DFT results

PET-OMAD-S (machine-learned potential) run on Zr2S (space group P63/mmc, hexagonal), uniaxial strain ∥ [0001]: +0.75% finished: lowest Γ-point phonon frequency excluding acoustic modes (imaginary reported as negative) = 63.93 cm-1
r²SCAN run on ordered Mg0.75Cd0.25Te0.25S0.75 (space group R3m, rhombohedral), uniaxial strain ∥ [11-20]: -1% finished: lowest Γ-point phonon frequency excluding acoustic modes (imaginary reported as negative) = 64.21 cm-1, mean clamped-ion dielectric constant = 4.549, orientationally averaged refractive index in the long-wavelength limit = 2.133
PBEsol run on CsK2PO4 (space group I-42m), at 5 GPa finished: lowest Γ-point phonon frequency excluding acoustic modes (imaginary reported as negative) = 43.19 cm-1, mean clamped-ion dielectric constant = 2.745, orientationally averaged refractive index in the long-wavelength limit = 1.657, birefringence n∥ − n⊥ relative to the optic axis = 0.008
PBEsol run on CuO (space group P42/mmc), -1.6% uniaxial strain along [100] finished: lowest Γ-point phonon frequency excluding acoustic modes (imaginary reported as negative) = 171.9 cm-1
MACE-MPA-0 (machine-learned potential) run on ZrRh2Li (space group P4/mmm, tetragonal), +1.2% shear deformation between [110] and [001] finished: lowest Γ-point phonon frequency excluding acoustic modes (imaginary reported as negative) = 109.0 cm-1
PBEsol run on SrAlF6 (space group Fm-3m, cubic), +3.6% isotropic strain within the (001) plane finished: lowest Γ-point phonon frequency excluding acoustic modes (imaginary reported as negative) = 58.56 cm-1
PBEsol run on KInCl3 (space group R3), +0.5% biaxial strain in the (0001) plane finished: lowest Γ-point phonon frequency excluding acoustic modes (imaginary reported as negative) = 53.76 cm-1, mean clamped-ion dielectric constant = 3.530, orientationally averaged refractive index in the long-wavelength limit = 1.879
PBEsol run on LaNiCuGa (space group R3m, rhombohedral), uniaxial strain ∥ [1-100]: +3% finished: lowest Γ-point phonon frequency excluding acoustic modes (imaginary reported as negative) = 83.29 cm-1
HSE06 run on Al3NAs2 (space group P3m1, trigonal) finished: lowest Γ-point phonon frequency excluding acoustic modes (imaginary reported as negative) = 67.95 cm-1
PBEsol run on NbPt4 (space group I4/m) finished: lowest Γ-point phonon frequency excluding acoustic modes (imaginary reported as negative) = 103.9 cm-1
MACE-MPA-0 (machine-learned potential) run on Y3Ni2CuAl3 (space group P-62m, hexagonal) finished: lowest Γ-point phonon frequency excluding acoustic modes (imaginary reported as negative) = 97.55 cm-1
SevenNet-l3i5 (machine-learned potential) run on ordered Hf0.5Zr0.25Ti0.25N (space group Pmmm, orthorhombic) finished: lowest Γ-point phonon frequency excluding acoustic modes (imaginary reported as negative) = 100.6 cm-1
PBEsol run on WMo8 (space group I4/mmm, tetragonal), +1.2% isotropic strain within the (100) plane finished: lowest Γ-point phonon frequency excluding acoustic modes (imaginary reported as negative) = 121.5 cm-1
EAM (force field) run on Ti3Cu2 (space group I4/mmm, tetragonal), cell parameters taken from Zr3Cu2 finished: lowest Γ-point phonon frequency excluding acoustic modes (imaginary reported as negative) = 106.6 cm-1
PBEsol run on herzenbergite (tin(II) sulfide), (010)-plane biaxial strain: +2.4%, cell clamped out of plane (remark: doubtful: it relaxed to a cell whose proportions differ from the given one's by over 8%) finished: lowest Γ-point phonon frequency excluding acoustic modes (imaginary reported as negative) = 35.37 cm-1
MACE-MPA-0 (machine-learned potential) run on monoclinic silver(I) carbonate, at 2.5 GPa finished: lowest Γ-point phonon frequency excluding acoustic modes (imaginary reported as negative) = 21.96 cm-1
PBEsol run on Cd2Zn (space group C2/m, monoclinic), cell parameters taken from Au2Zn finished: lowest Γ-point phonon frequency excluding acoustic modes (imaginary reported as negative) = 104.6 cm-1
PBEsol run on AlInGaBAs4 (space group Pm, monoclinic), at 3 GPa finished: lowest Γ-point phonon frequency excluding acoustic modes (imaginary reported as negative) = 46.12 cm-1
Stillinger-Weber (force field) run on ordered Cd0.2Zn0.8Se (space group R3m, rhombohedral), -1.5% isotropic strain within the (0001) plane finished: lowest Γ-point phonon frequency excluding acoustic modes (imaginary reported as negative) = 40.70 cm-1
PBEsol run on InGa2Al3As4Sb2 (space group Cm, monoclinic), uniaxial strain ∥ [100]: +1.5% finished: lowest Γ-point phonon frequency excluding acoustic modes (imaginary reported as negative) = 40.69 cm-1
r²SCAN run on Be2Al2Si2P5N (space group P1, triclinic), [100] axis strained by -3.6%, remaining dimensions unchanged finished: lowest Γ-point phonon frequency excluding acoustic modes (imaginary reported as negative) = 129.1 cm-1
rVV10 run on Bi4Sb2S3 (space group P-3m1) finished: lowest Γ-point phonon frequency excluding acoustic modes (imaginary reported as negative) = -53.43 cm-1
r²SCAN run on CaCuO2 (space group P4/mmm), +3% biaxial strain in the (100) plane (remark: doubtful) finished: lowest Γ-point phonon frequency excluding acoustic modes (imaginary reported as negative) = 67.76 cm-1
MACE-MPA-0 (machine-learned potential) run on Ti2WNi (space group Fm-3m, cubic), uniaxial strain ∥ [001]: +0.5% finished: lowest Γ-point phonon frequency excluding acoustic modes (imaginary reported as negative) = 174.7 cm-1
PBEsol run on CdInAsS (space group R3m, rhombohedral), cell parameters taken from CdInPS finished: lowest Γ-point phonon frequency excluding acoustic modes (imaginary reported as negative) = 33.45 cm-1
PBEsol run on BaZnIn (space group C2/m, monoclinic) finished: lowest Γ-point phonon frequency excluding acoustic modes (imaginary reported as negative) = 51.87 cm-1, λe-ph = 0.901, electron mean free path λ (300 K) = 2.294 nm
LDA run on MgZrAuZn (space group F-43m, cubic) finished: lowest Γ-point phonon frequency excluding acoustic modes (imaginary reported as negative) = 115.8 cm-1
r²SCAN run on V2BC (space group Amm2, orthorhombic) finished: lowest Γ-point phonon frequency excluding acoustic modes (imaginary reported as negative) = 264.8 cm-1
MACE-MPA-0 (machine-learned potential) run on Zr2RuVN4 (space group P3m1) finished: lowest Γ-point phonon frequency excluding acoustic modes (imaginary reported as negative) = -53.42 cm-1
r²SCAN run on Hg4SeTe3 (space group I-42m) finished: lowest Γ-point phonon frequency excluding acoustic modes (imaginary reported as negative) = 14.05 cm-1
PBEsol run on Ba2HfSe4 (space group I4/mmm, tetragonal) finished: lowest Γ-point phonon frequency excluding acoustic modes (imaginary reported as negative) = 11.80 cm-1
r2SCAN+rVV10 run on Sn3NbS2Se3 (space group P3m1, trigonal) finished: lowest Γ-point phonon frequency excluding acoustic modes (imaginary reported as negative) = 19.09 cm-1